[rev-vdW-DF2] elementary step Ir(CH2CHCH2)(CO)3* → Ir(CH2CHCH)(CO)3* + H* on the Si-terminated (011) surface of IrSi (axes b < a < c): C-H distance in the transition state (breaking bond) = 1.64 Å, magnitude of the transition state's imaginary frequency (rigid slab) = 1320 cm-1, net Bader charge on the adsorbate in the transition state = -1.38 e, zero-point correction to the forward barrier = -0.22 eV
[HSE06 on r²SCAN+rVV10 geometries] nitrogen substituted on the oxygen site at the 180° domain wall on (010) in ferroelectric Pca2_1 HfO2, with the tetragonal pattern reversed and the polar layers in register, which is locally Pbca, at +1% biaxial strain across the polar axis, charge -1, defect at (0.25, 0.25, 0.25) of the non-polar parent's cell, 4-fold O site, one defect per 53 Å² of wall (remark: not checked against measurements; uncorrected for its images' field, which can attract the wall): binding energy to the wall (positive if they attract) = 0.038 eV, size of its energy difference between the two domains = 0.000 eV
[rev-vdW-DF2//r²SCAN+rVV10] clean Cu(100), reaction MoF6 → MoF5* + F*, A = 1.01 nm² per cell (remark: not checked against measurements): reaction energy (from the separated reactants to the adsorbed products) = -0.35 eV
[LC-ωPBE-D3(BJ)/SMD//B3LYP-D4] aqueous-phase reaction of OH⁻ with GeH2(GeH3)-GeH3 (Ge cluster model) that breaks the Ge-Ge bond, with 3 extra water molecules treated explicitly, 1 mol L⁻¹ etchant, direct pathway involving no adduct (remark: this method missed its lab check; the change with temperature is unreliable; ωB97M-V's barriers for Ge and SiGe are far above those from measured etch rates): log10 of the Eyring rate per bond in s⁻¹ (80 °C, 1 mol/L of etchant) = -6.3